First-principles data

At the PBE0-D3(BJ)/SMD//B3LYP-D4 level, aqueous-phase Y–O bond scission by HF + H3O⁺ in the Y2O3 model cluster Y(OH)2(H2O)-OY(OH)2(H2O) (3 extra explicit H2O, [etchant] = 1 M (pre-associated), not the lowest path found, metal first coordinates the incoming group) (remark: this method missed its lab check; the metal has fewer neighbors than in many solids, so may react far more easily than its film; the metal may hold too few waters; ωB97M-V's barriers on metals are below measured ones; forms with a further bridge, which can be much lower, were left out) shows an activation free energy at 25 °C (largest rise from the reactants or any earlier minimum) of 31.5 kJ/mol.
According to LAK on r2SCAN geometries, an O atom (bonded to 4 In; 3.51 Å from the defect) at an O vacancy (charge 0; the missing O was bonded to 1 In, 2 Ga and 1 Zn; nearest metals In at 1.7 Å, Ga at 2.0 Å, Zn at 2.1 Å, Ga at 2.2 Å and In at 3.7 Å) in In-Ga-Zn oxide (amorphous, 3:1:2 metal atomic ratio) (remark: such values missed their lab check; a learned potential made the glass; it may ionize in a larger cell) has a ¹⁷O NMR quadrupolar coupling parameter C_Q of -2.60 MHz.
At the PBEsol level, tetragonal (P42/nmc) Hf0.5Zr0.5O2 with Si on 6.25% of the cation sites (clamped to the polar phase's (001) plane at +2% biaxial strain, in its own lowest orientation, one quasi-random Hf15Zr15Si2O64 cell) (remark: not checked against measurements; the tetragonal cell is distorted, and is tetragonal only on average) shows a shortest cell edge in the pseudocubic setting of 5.006 Å, a middle pseudocubic lattice parameter of 5.118 Å and a longest pseudocubic axis of 5.388 Å.
According to transition-state theory on rev-vdW-DF2//r2SCAN+rVV10 (no better than guessing on published processes), the initial uptake of Mo(C6H6)2 after the inhibitor aniline (100 Pa; a full layer wherever it stays) on clean Mo(110) surface versus an a-SiO2 surface with 4.1 OH groups per nm² (10 Pa precursor partial pressure) (remark: this method missed its lab check on sticking probabilities; first steps on ideal surfaces, not a film's selectivity; one patch of a glass that a learned potential made; the limits are for a further step that takes 1 s or no time; the slab has a lower form; this approach missed its lab check on selectivity; uptake on Mo(110) is rough; uptake on SiO2 may be too low) has a lower limit of log10 r_uptake(Mo(110)) − log10 r_uptake(SiO2) at 150 °C of -15.5, a lower limit of log10 r_uptake(Mo(110)) − log10 r_uptake(SiO2) at 250 °C of -12.6, a lower limit of log10 r_uptake(Mo(110)) − log10 r_uptake(SiO2) at 350 °C of -10.6, an orders of magnitude by which uptake on Mo(110) is faster than on SiO2 at 150 °C, upper limit of -12.0, an orders of magnitude by which uptake on Mo(110) is faster than on SiO2 at 250 °C, upper limit of -7.2 and an orders of magnitude by which uptake on Mo(110) is faster than on SiO2 at 350 °C, upper limit of -3.9.
According to r2SCAN-D4//ωB97X-D3(BJ), the gas-phase dissociative ionization e⁻ + Ru(O2CH)2 → Ru(O2CH)⁺ + O2CH + 2 e⁻ (remark: not checked against measurements) has a thermochemical reaction threshold ΔE(0 K) of 12.15 eV.
At the rev-vdW-DF2 level, the surface step CH3CH2OH* + F* → CH3CH2O* + HF* on the (111) face of iridium (remark: this method missed its lab check; a lower minimum lies just before the saddle; the top lies below the separated reactants or products) shows an activation barrier with respect to the separately adsorbed reactants of 0.14 eV.
At the PBE0-D3(BJ)//ωB97X-D3(BJ) level, the polar dissociation of an isolated SiH(SH) molecule to SiH⁺ and SH⁻ by electron impact (remark: not checked against measurements) shows a thermochemical reaction threshold ΔE(0 K) of 9.70 eV.
At the ωB97M-V//r2SCAN+rVV10 level, Ti(OMe)4 adsorbed on Si(100)-(2×1), with one Cl on each dimer atom (molecularly adsorbed at 0.85 per nm²) (remark: not checked against measurements; counts from the monomer, though the vapour can be largely dimers; at best metastable, as a reacted form is lower in r2SCAN+rVV10) shows a ΔE_ads (negative means binding) of -0.55 eV.
At the r2SCAN+rVV10 level, the reaction H(g) → H(surface) on initially bare Al(110), after adsorbing 8.9 H per nm² (0.90 nm² cell) (remark: this method missed its lab check; a rebuilt layer, which a real surface needn't reach) shows an integral reaction energy at this coverage, averaged from zero coverage of -2.36 eV.
At the detailed balance with unit sticking on optB88-vdW//rev-vdW-DF2 level, TiI3 on the Si-terminated C49-TiSi2(021) surface (a < c < b) (remark: the same calculation in rev-vdW-DF2 missed its lab check on binding energies) shows a lg(k_des/s⁻¹) at T = 200 °C of -11.5, a lg(k_des/s⁻¹) at T = 300 °C of -6.4 and a lg(k_des/s⁻¹) at T = 400 °C of -2.8.
According to HSE06, oxygen vacancy with incorporated hydrogen near the interface between amorphous Al2O3 and the amorphous InGa3Zn2O8 beneath it (distance from interface 1 into the amorphous Al2O3: 2.0 Å) (remark: one site in one model; the passivant doesn't stay bonded at the defect) has a net spin magnetic moment in charge state +3 of 0.00 Bohr magnetons, a nearest-neighbour distance of the H atom (H–O), q = +3 of 0.964 Å and an IAO charge of the H atom, charge state +3 of 0.40 e.
At the PBE0-D3(BJ) level, the gas-phase reaction CoCl2(OMe2) → CoCl2 + Me2O (remark: this method missed its lab check) shows a bond-breaking enthalpy at 298 K of 76.0 kJ/mol and a molar reaction entropy Δ_rS_m at 298 K and 1 bar of 125 J/(mol K).
At the HSE06 level, a F–vacancy defect pair (FC–VSi) in 4H-SiC [#186] (4H polytype, charge +1, spin 1, on the hexagonal site of Si and the quasi-cubic site of C, about Cs symmetry, nucleus: Si with 4 C at 1.83 to 1.91 Å, 1.83 Å from the atom with the most spin, mean of 2 alike, the higher in isotropic coupling's size of 2 such) (remark: the isotropic part lacks core polarization) shows an isotropic HFCC of ²⁹Si of 12.9 MHz and a ²⁹Si anisotropic hyperfine parameter b (with A∥ = a + 2b) of 0.11 MHz.
At the a collision-limit estimate on CCSD(T)//PBE0-D3(BJ) level, the gas-phase reaction BiMe → Bi + Me (remark: not checked against measurements) shows a log10 k_∞ (s⁻¹), upper bound, 200 °C of -2.1, a log10 k_∞ (s⁻¹), upper bound, 300 °C of 1.0 and a log10 k_∞ (s⁻¹), upper bound, 400 °C of 3.2.
At the HSE06 level, Au on Al's site in α-Al2O3 [R-3c] (in its lowest form at each charge) (remark: the supercell may bias an open shell's anisotropy; not checked against measurements) shows a formation energy relative to the unstrained crystal at -1.5% hydrostatic volume strain, defect charge 0 of 268 meV, a formation energy relative to the unstrained crystal at +1.5% hydrostatic volume strain, defect charge 0 of -259 meV, a formation energy at -2% (001) biaxial strain relative to the unstrained crystal, q = 0 of 588 meV, a formation energy at +2% (001) biaxial strain relative to the unstrained crystal, q = 0 of -574 meV, a formation enthalpy change of the defect in charge state 0 with uniaxial loading along [100] to -1% strain, preferred orientation of 102 meV and a formation enthalpy change of the defect in charge state 0 with uniaxial loading along [100] to +1% strain, preferred orientation of -102 meV.
At the r2SCAN level, an O vacancy with 2 N in place of 2 O beside it near the interface of amorphous Al2O3 on bixbyite In2O3(001) (0.1 Å into the amorphous Al2O3 from interface 1) (remark: one site in one model; shallow levels aren't counted; includes a wider rearrangement of the stack) shows a most stable charge state for E_F at the bixbyite In2O3 VBM of 2 e and a charge state of lowest formation energy with E_F at the CBM of In2O3 in the bixbyite structure of 0.00 e.
According to DLPNO-CCSD(T)/CBS//B3LYP-D4 plus ωB97M-V/SMD solvation, Si-H bond breaking in SiF3-H (etchant: HF, solvent: water) (extra explicit waters: 3, etchant: 1 M, mechanism: associative) (remark: this method missed its lab check; in ωB97M-V/SMD it lies below a neighboring minimum, so is no barrier from that side) has a G_rel of the 1st TS (Si–F formation with 2-fold H transfer, 25 °C, separated reactants as reference) of 33.3 kJ/mol.
According to r2SCAN+rVV10, a vacancy of O at the 180° domain wall on (100) in polar orthorhombic (Pca21) Hf0.5Zr0.5O2 (with the tetragonal pattern kept and the polar layers in register, cations ordered in planes that alternate along c, charge +2, defect at (0.25, 0.25, 0.25) of the non-polar parent's cell, 4-fold O site, one defect per 51 Å² of wall, wall moving with oxygen staying in its cation tetrahedron) (remark: not checked against measurements; depends on the cell's width) has a domain-wall motion barrier without the defect, for the same wall area of 0.281 eV.
At the HISS level, V_O near the a-Al2O3/a-In3GaZn2O8 interface (1.3 Å into the amorphous In3GaZn2O8 from interface 1, total charge 0, reaction: the O vacancy + H2 → 2 H on its cations) (remark: one path at one site in one model; an end point may not be fully relaxed; not checked against measurements) shows a formation energy of the initial state from the neutral site and gas-phase H2 of 0.28 eV, an E_TS relative to neutral site + H2(g) of 0.96 eV and a FS energy referenced to the separated reactants, neutral site and gas-phase H2 of -0.70 eV.
At the ωB97M-V//r2SCAN+rVV10 level, N,N'-dimethylacetamidine adsorbed on α-cristobalite SiO2(101) with 4.9 single silanols per nm² (coverage 0.61 per nm², reacted: C4H11N2 (with H from the surface, unbound)) (remark: the same calculation in r2SCAN+rVV10 missed its lab check; other products may be lower) shows a reactive adsorption energy relative to the gas-phase molecule (negative = exothermic) of -1.29 eV.
According to r2SCAN, a pair of C40-NbSi2(0001) leads joined through 6.7 × 10¹⁴ atoms cm⁻² of oxygen (written bottom/top, parallel close-packed rows) (remark: an idealized interface) has a Bader charge of interlayer O, averaged over atoms of -1.56 e, a shortest O-Si contact of 1.64 Å and a shortest O-Nb contact of 2.08 Å.
At the rev-vdW-DF2 level, an ordered monolayer of the thiol C12H26S (R-SH → RS* + ½ H2, R = dodecyl) on pristine (100) face of TiN (areal density 3.2 nm⁻², 2-molecule supercell) (remark: this kind of calculation missed its lab check; such changes were mostly too negative) shows a work function change upon coating of 0.84 eV.
At the transition-state theory on r2SCAN+rVV10 level, the reaction [C4H9O3P]H* + Ru(EtCp)2 → [C4H9O3P]Ru(EtCp)* + EtCpH (Ru(EtCp)2 = bis(ethylcyclopentadienyl)ruthenium) at a full inhibitor layer of butylphosphonic acid (bound by BuPO3H2 → PC4H10O3* + ½ H2; 5.9 per nm²), less one molecule per cell, on bare Mo(110) (1.54 nm² cell, gas at 10 Pa) (remark: not checked against measurements; from a constrained structure, not a true saddle; the reference layer relaxed to a lower form; with estimated vibrations) shows a log10 of the first-order pre-exponential factor for reaction of the adsorbed species in s⁻¹ at 250 °C of 12.9 and a log10(k/s⁻¹) from the adsorbed state at 250 °C of -50.9.
At the r2SCAN level, a vacancy of N in wurtzite AlN [P63mc] (in its lowest form at each charge) (remark: the spin is unsure; not checked against measurements) shows a lowest principal value of the elastic dipole tensor for q = -1, E_F = E_VBM (positive = expansive) of -4.8 eV, an intermediate principal component of the defect elastic dipole in charge state -1, Fermi energy at the valence-band maximum, positive for a defect that expands the host of -0.6 eV and a largest eigenvalue of the defect force-dipole tensor at charge -1, with the Fermi level at the valence band edge (positive when the defect expands the lattice) of 10.9 eV.